Simulation summary

* P-3m1 HfSe2 (0001)/F-43m BN (110) interface: r2SCAN+rVV10 with HSE06 band edges valence offset (film less substrate) 2.32 eV, conduction offset (film less substrate) -2.47 eV
* P42/mnm SnO2(100) on P42/m PdS(101): r2SCAN+rVV10 with HSE06 band edges valence offset (film less substrate) -1.93 eV, conduction offset (film less substrate) 0.0428 eV
* Fm-3m Rb2O(110) on I4/mmm Sr4As2O(001), fit 3: r2SCAN+rVV10 with HSE06 band edges valence offset (film less substrate) -1.17 eV, conduction offset (film less substrate) -0.171 eV
* Pm-3m KZnF3 (100)/I-42m Cu2CdSnS4 (001) interface: r2SCAN+rVV10 with HSE06 band edges valence offset (film less substrate) -2.33 eV, conduction offset (film less substrate) 2.97 eV
* P42/mnm SnO2(100) on P-3m1 BaMg2Bi2(10-11): r2SCAN+rVV10 with HSE06 band edges valence offset (film less substrate) -3.86 eV, conduction offset (film less substrate) -1.58 eV
* Fm-3m CaF2(110) on Fd-3m Si(110), fit 2: r2SCAN+rVV10 with HSE06 band edges valence offset (film less substrate) -6.68 eV, conduction offset (film less substrate) 1.70 eV [measured: the interface of Si with CaF2: conduction band offset 2.3 eV (CaF2's edge is the higher, film, (111) face, XPS)]
* Fm-3m RbF (100)/R-3m RbErS2 (10-11) interface: r2SCAN+rVV10 with HSE06 band edges (remark: 4f levels left out) valence offset (film less substrate) -2.54 eV, conduction offset (film less substrate) 2.04 eV
* P4/nmm PbClF(001) on Cmcm Sr3Sn2O7(100): r2SCAN+rVV10 with HSE06 band edges valence offset (film less substrate) -1.64 eV, conduction offset (film less substrate) -1.48 eV
* F-43m InAs (110)/I4/m Ba2CaWO6 (112) interface: r2SCAN+rVV10 with HSE06 band edges valence offset (film less substrate) 2.91 eV, conduction offset (film less substrate) -1.04 eV
* R-3m MgCN2 (01-12)/P-3m1 SnS2 (0001) interface: r2SCAN+rVV10 with HSE06 band edges valence offset (film less substrate) 1.12 eV, conduction offset (film less substrate) 3.86 eV
* C2/m ZnV2O6 (10-1)/P4/nbm BaAl2Te4 (100) interface: r2SCAN+rVV10 with HSE06 band edges valence offset (film less substrate) -3.09 eV, conduction offset (film less substrate) -1.52 eV
* P63mc ZnO (10-10)/I41/a SrAu2O4 (100) interface: r2SCAN+rVV10 with HSE06 band edges valence offset (film less substrate) 0.0482 eV, conduction offset (film less substrate) -0.559 eV